First-principles data

BaRh<sub>2</sub>Ge<sub>2</sub> (space group #139) | r²SCAN | nearest neighbours (Rh–Ge): 2.43 Å | nearest neighbours (Ba–Ge): 3.47 Å
Sc<sub>3</sub>AuGa<sub>2</sub> (space group #123) | r²SCAN | nearest neighbours (Sc–Ga): 2.90 Å | nearest neighbours (Sc–Au): 2.92 Å